First-principles data

Task: estimate the r2SCAN meta-GGA result for As$_4$HfNi$_3$PdTi$_2$ in Pm.
Answer: As a-axis RMS displacement at 298 K 0.071 Å, rms displacement of As along the b axis at 298 K 0.067 Å and √⟨u_c²⟩ of As at 298 K 0.073 Å

Task: estimate the r2SCAN meta-GGA result for CuO$_{14}$S$_2$Te$_2$Y$_2$ in P$\bar{1}$.
Answer: Y a-axis RMS displacement at 298 K 0.079 Å, rms displacement of Y along the b axis at 298 K 0.077 Å, √⟨u_c²⟩ of Y at 298 K 0.082 Å, Cu a-axis RMS displacement at 298 K 0.073 Å, rms displacement of Cu along the b axis at 298 K 0.097 Å and √⟨u_c²⟩ of Cu at 298 K 0.091 Å

Task: estimate the r²SCAN+U result for CoLaO$_6$Te in P312.
Answer: √⟨u_c²⟩ of La at 298 K 0.063 Å, u$_{rms}$,⊥c(La, 298 K) 0.082 Å, √⟨u_c²⟩ of Co at 298 K 0.068 Å, u$_{rms}$,⊥c(Co, 298 K) 0.057 Å, √⟨u_c²⟩ of Te at 298 K 0.064 Å and u$_{rms}$,⊥c(Te, 298 K) 0.056 Å

Task: estimate the r²SCAN+rVV10 result for Ba$_2$S$_7$Si$_2$Zn in C2/c.
Answer: Si a-axis RMS displacement at 298 K 0.097 Å, rms displacement of Si along the b axis at 298 K 0.095 Å, √⟨u_c²⟩ of Si at 298 K 0.092 Å, S a-axis RMS displacement at 298 K 0.115 Å, rms displacement of S along the b axis at 298 K 0.105 Å and √⟨u_c²⟩ of S at 298 K 0.110 Å

Task: estimate the r²SCAN+U result for Co$_2$F$_2$O$_3$Te in Pnma.
Answer: Co a-axis RMS displacement at 298 K 0.078 Å, rms displacement of Co along the b axis at 298 K 0.077 Å, √⟨u_c²⟩ of Co at 298 K 0.080 Å, Te a-axis RMS displacement at 298 K 0.073 Å, rms displacement of Te along the b axis at 298 K 0.070 Å and √⟨u_c²⟩ of Te at 298 K 0.078 Å

Task: estimate the r2SCAN meta-GGA result for GaInO$_6$Te in P$\bar{3}$1c.
Answer: √⟨u_c²⟩ of In at 298 K 0.060 Å, u$_{rms}$,⊥c(In, 298 K) 0.063 Å, √⟨u_c²⟩ of Ga at 298 K 0.076 Å, u$_{rms}$,⊥c(Ga, 298 K) 0.057 Å, √⟨u_c²⟩ of Te at 298 K 0.058 Å and u$_{rms}$,⊥c(Te, 298 K) 0.050 Å

Q: What does r2SCAN meta-GGA give for B$_4$KLi$_3$O$_8$ in R$\bar{3}$?
A: The √⟨u_c²⟩ of K at 298 K is 0.151 Å, the u$_{rms}$,⊥c(K, 298 K) is 0.107 Å, the √⟨u_c²⟩ of Li at 298 K is 0.113 Å, the u$_{rms}$,⊥c(Li, 298 K) is 0.120 Å, the √⟨u_c²⟩ of B at 298 K is 0.081 Å and the u$_{rms}$,⊥c(B, 298 K) is 0.078 Å.

Q: What does r2SCAN meta-GGA give for B$_2$O$_4$Sr in Pbcn?
A: The Sr a-axis RMS displacement at 298 K is 0.081 Å, the rms displacement of Sr along the b axis at 298 K is 0.080 Å, the √⟨u_c²⟩ of Sr at 298 K is 0.092 Å, the B a-axis RMS displacement at 298 K is 0.076 Å, the rms displacement of B along the b axis at 298 K is 0.071 Å and the √⟨u_c²⟩ of B at 298 K is 0.120 Å.